Simulation summary

- Ru2CoPt4Al (P4/mmm): HSE06 (remark: not the ground state) electronic density of states near the Fermi level (within about 0.2 eV) 0.502 states/eV per atom, spin polarization ratio near the Fermi energy 15.00 %, largest atomic spin magnetic moment 2.508 μB
- AsC4HfZr4 (I4/mmm, tetragonal): SCAN electronic density of states near the Fermi level (within about 0.2 eV) 0.186 states/eV per atom
- NiW (Pm-3m, cubic), at the lattice parameters of NiMn: PBEsol electronic density of states near the Fermi level (within about 0.2 eV) 1.219 states/eV per atom, average Fermi velocity 3.732 10⁵ m/s, largest atomic spin magnetic moment 0.000 μB
- AgSr5 (P4/mmm, tetragonal), -2% (100) biaxial strain: TM electronic density of states near the Fermi level (within about 0.2 eV) 1.097 states/eV per atom
- RhZr3 (Pm-3n, cubic), at the lattice parameters of Nb3Rh: r2SCAN electronic density of states near the Fermi level (within about 0.2 eV) 0.987 states/eV per atom, VRH shear modulus G 28.52 GPa, Young's modulus E in the Hill approximation 82.14 GPa, second-order elastic constant C11 322.4 GPa, second-order elastic constant C12 179.7 GPa, second-order elastic constant C44 13.72 GPa
- TaCoCu4 (F-43m): optB86b-vdW electronic density of states near the Fermi level (within about 0.2 eV) 0.401 states/eV per atom
- NiAu5 (P2/m): PBEsol electronic density of states near the Fermi level (within about 0.2 eV) 0.477 states/eV per atom
- AlCrN2Ti4 (P-6m2, hexagonal): AM05 electronic density of states near the Fermi level (within about 0.2 eV) 0.678 states/eV per atom, spin polarization ratio near the Fermi energy -2.12 %, largest atomic spin magnetic moment 2.246 μB
- Ni6PTi (P4/mmm, tetragonal): r2SCAN electronic density of states near the Fermi level (within about 0.2 eV) 0.534 states/eV per atom
- B4InN2P3 (R3m, rhombohedral): vdW-DF electronic density of states near the Fermi level (within about 0.2 eV) 0.118 states/eV per atom
- C4VZr4 (I4/m, tetragonal): PBEsol electronic density of states near the Fermi level (within about 0.2 eV) 0.479 states/eV per atom, spin polarization ratio near the Fermi energy 10.78 %, VRH shear modulus G 134.7 GPa, Young's modulus E in the Hill approximation 328.7 GPa, second-order elastic constant C11 379.4 GPa, second-order elastic constant C12 102.6 GPa
- MnPd6Ta (P4/mmm, tetragonal): OFR2 electronic density of states near the Fermi level (within about 0.2 eV) 0.338 states/eV per atom, spin polarization ratio near the Fermi energy 26.25 %, largest atomic spin magnetic moment 4.074 μB
- CdLa3O (Pm-3m, cubic), at the lattice parameters of La3ZnO: MVS electronic density of states near the Fermi level (within about 0.2 eV) 0.674 states/eV per atom
- VSn (P213): HSE06 electronic density of states near the Fermi level (within about 0.2 eV) 0.421 states/eV per atom, second-order elastic constant C11 133.5 GPa, second-order elastic constant C12 141.4 GPa, second-order elastic constant C44 -67.92 GPa
- CoLaZn (P-62m, hexagonal): HLE17 electronic density of states near the Fermi level (within about 0.2 eV) 0.715 states/eV per atom
- LiIrSn2O6 (R3), on the lattice of LiIrPb2O6: MS2 electronic density of states near the Fermi level (within about 0.2 eV) 0.422 states/eV per atom
- AuCaCd3 (I4mm, tetragonal): SOGGA electronic density of states near the Fermi level (within about 0.2 eV) 0.466 states/eV per atom
- TiMn2Se6 (P-3m1), at 4 GPa: rMS-RPBEl electronic density of states near the Fermi level (within about 0.2 eV) 0.353 states/eV per atom, spin polarization ratio near the Fermi energy 24.92 %, largest atomic spin magnetic moment 3.144 μB
- AlNiRu2 (Fm-3m, cubic): HSE06 electronic density of states near the Fermi level (within about 0.2 eV) 0.734 states/eV per atom
- NbIrSi (P-62m): PBEsol+SOC electronic density of states near the Fermi level (within about 0.2 eV) 0.748 states/eV per atom
- F6NaRh (R-3, rhombohedral): MVS electronic density of states near the Fermi level (within about 0.2 eV) 0.881 states/eV per atom, spin polarization ratio near the Fermi energy -100 %, largest atomic spin magnetic moment 1.241 μB
- MgScPdNi (F-43m): PBEsol electronic density of states near the Fermi level (within about 0.2 eV) 0.639 states/eV per atom, average Fermi velocity 5.462 10⁵ m/s, VRH shear modulus G 35.03 GPa, Young's modulus E in the Hill approximation 95.10 GPa, second-order elastic constant C11 135.8 GPa, second-order elastic constant C12 99.10 GPa
- CoPdPt4 (Pmmm, orthorhombic): GAM electronic density of states near the Fermi level (within about 0.2 eV) 1.213 states/eV per atom, spin polarization ratio near the Fermi energy -57.61 %, largest atomic spin magnetic moment 2.204 μB
- HfN (hafnium nitride) (P-62m, hexagonal), -3% (0001) biaxial strain: r2SCAN (remark: doubtful: the average over energy may be far from the value at the Fermi level itself, and can even change the other way) electronic density of states near the Fermi level (within about 0.2 eV) 0.397 states/eV per atom
- CGaTi3 (Pm-3m, cubic): HSE06 electronic density of states near the Fermi level (within about 0.2 eV) 0.399 states/eV per atom
- FePtRhV (Pmmm, orthorhombic): PBEsol (remark: doubtful) electronic density of states near the Fermi level (within about 0.2 eV) 0.585 states/eV per atom, average Fermi velocity 3.482 10⁵ m/s, spin polarization ratio near the Fermi energy -51.13 %, largest atomic spin magnetic moment 2.455 μB, magneto-crystalline anisotropy energy per atom (positive values indicate an easy axis) -0.549 meV per atom, volumetric magnetocrystalline anisotropy Kmc (positive for easy axis, negative for easy plane) -6.704 MJ/m³
- Pt7Pb (Fm-3m), +2% biaxial strain in the (110) plane: vdW-DF (remark: doubtful: the average over energy may be far from the value at the Fermi level itself, and can even change the other way) electronic density of states near the Fermi level (within about 0.2 eV) 1.167 states/eV per atom
- AuC2GeMo4 (P-6m2, hexagonal), -2.4% strain applied along the [11-20] axis: LDA electronic density of states near the Fermi level (within about 0.2 eV) 0.582 states/eV per atom
- CsCl-type YAs (Pm-3m): PBEsol electronic density of states near the Fermi level (within about 0.2 eV) 0.590 states/eV per atom, average Fermi velocity 3.690 10⁵ m/s
- NbWMo6 (P4/mmm): LDA electronic density of states near the Fermi level (within about 0.2 eV) 0.537 states/eV per atom
- NV2Zr (Cmmm, orthorhombic): HSE06 electronic density of states near the Fermi level (within about 0.2 eV) 0.553 states/eV per atom, average Fermi velocity 4.582 10⁵ m/s
- N3ScTi2 (P-3m1, trigonal), at the lattice parameters of ScHf2N3: HSE06 electronic density of states near the Fermi level (within about 0.2 eV) 0.267 states/eV per atom